We ran GGA-PBEsol on the (11-20) surface of KCuTe in P-6m2 (19.7 Å film) and found that its surface energy is 0.4 J/m2. We ran HSE06 on the (11-20) surface of RbK5As2 in P3m1 (11.5 Å film) (remark: doubtful: it includes the strain energy of another functional's geometry) and found that its surface energy is 0.2 J/m2. We ran PET-OMAD-S (machine-learned potential) on ordered HgS0.5Se0.5 (110) in I-42d (12.7 Å thick film) and found that its surface energy is 0.2 J/m2. When Y2Se2Te (010) in Immm (8.4 Å thick film) is calculated with r2SCAN+SOC, the surface energy is 0.4 J/m2. When NiCo3 (11-20) in R-3m (3.7 Å thick film) is calculated with r²SCAN, the surface energy is 2.6 J/m2. When the (11-20) surface of BaSr2Ca4 in P3m1 (10.0 Å film) is calculated with AM05 (remark: doubtful: it includes the strain energy of another functional's geometry), the surface energy is 0.6 J/m2. We ran PET-OMAD-S+D3(BJ) (machine-learned potential) on a (10-10) slab of SrTe (strontium monotelluride) in P63/mmc (4.0 Å thick film) and found that its surface energy is 0.7 J/m2. We ran LDA on Al3Ga2Mg2 (100) in C2/m (4.7 Å thick film) (remark: doubtful: it includes the strain energy of another functional's geometry) and found that its surface energy is 0.9 J/m2. When Zn6TiZr5 (010) in Cmmm (20.7 Å thick film) is calculated with SevenNet-0 (machine-learned potential), the surface energy is 1.5 J/m2. When Sn6InNi4 (100) in I-42m (10.1 Å thick film) is calculated with HSE06 (remark: doubtful: it includes the strain energy of another functional's geometry), the surface energy is 0.8 J/m2. When BiOsSe (100) in P21/c (12.0 Å thick film) is calculated with optPBE-vdW (remark: doubtful: it includes the strain energy of another functional's geometry), the surface energy is 1.1 J/m2. When the (010) surface of Ge3SiC in Cm (7.3 Å film) is calculated with optB88-vdW (remark: doubtful: it includes the strain energy of another functional's geometry), the surface energy is 1.1 J/m2. We ran HSE06 on the (110) surface of Ag3Cu2 in I4/mmm (5.9 Å film) (remark: doubtful: it includes the strain energy of another functional's geometry) and found that its surface energy is 1.0 J/m2. We ran PET-OMat-S (machine-learned potential) on hexagonal SnTi3 (10-10) (5.1 Å thick film) and found that its surface energy is 1.4 J/m2. We ran optB88-vdW on WNb4Si3 (101) in I4/mcm (11.2 Å thick film) (remark: doubtful: it includes the strain energy of another functional's geometry) and found that its surface energy is 2.4 J/m2. When In3P2As (010) in Cc (6.3 Å thick film) is calculated with LDA (remark: doubtful: it includes the strain energy of another functional's geometry), the surface energy is 0.8 J/m2. When the (110) surface of MgRuIrGe in F-43m (4.3 Å film) is calculated with SevenNet-l3i5 (machine-learned potential), the surface energy is 1.5 J/m2. When a (100) slab of Na2UO4 (sodium monouranate) in Pbam (8.5 Å thick film) is calculated with GGA-PBEsol, the surface energy is 0.5 J/m2. We ran r2SCAN+SOC on the (101) surface of TaCu5 in P4/mmm (5.2 Å film) (remark: doubtful: it includes the strain energy of another functional's geometry) and found that its surface energy is 2.1 J/m2. We ran PET-MAD-S 1.6 (machine-learned potential) on Zn2Hg2CdSe5 (010) in Imm2 (4.2 Å thick film) and found that its surface energy is 0.3 J/m2. When a (10-10) slab of WB4 (tungsten tetraboride) in P63/mmc (7.6 Å thick film) is calculated with GGA-PBEsol, the surface energy is 3.1 J/m2. When PdLaSi (100) in I41md (8.5 Å thick film) is calculated with HSE06 (remark: doubtful: it includes the strain energy of another functional's geometry), the surface energy is 1.3 J/m2. We ran r²SCAN on CuRhZrSi2 (100) in I-4m2 (3.7 Å thick film) and found that its surface energy is 2.1 J/m2. We ran GGA-PBEsol on the (010) surface of CdZn3Se2Te2 in Cm (10.5 Å film) and found that its surface energy is 0.3 J/m2. We ran SevenNet-0 (machine-learned potential) on K2RbH2F (100) in I4/mmm (7.9 Å thick film) and found that its surface energy is 0.3 J/m2. We ran HSE06 on the (110) surface of TaPd5Al4 in P4/mmm (6.3 Å film) (remark: doubtful: it includes the strain energy of another functional's geometry) and found that its surface energy is 1.5 J/m2. We ran GGA-PBEsol on Cu3Pd (100) in I4/mmm (3.7 Å thick film) and found that its surface energy is 1.9 J/m2. We ran r²SCAN on CuPdBaSi (11-20) in R3m (6.3 Å thick film) and found that its surface energy is 0.9 J/m2. We ran MACE-MPA-0 (machine-learned potential) on the (110) surface of TiNb2CN2 in I4/mmm (6.5 Å film) and found that its surface energy is 1.4 J/m2. We ran r2SCAN+rVV10 on the (110) surface of Cr3Si4 in I4/mmm (6.4 Å film) and found that its surface energy is 2.2 J/m2. When Pd2YMg (110) in P4/mmm (9.5 Å thick film) is calculated with GGA-PBEsol, the surface energy is 1.1 J/m2. We ran GGA-PBEsol on the (0001) surface of La2Pd6P in R-3m (22.6 Å film) and found that its surface energy is 1.1 J/m2.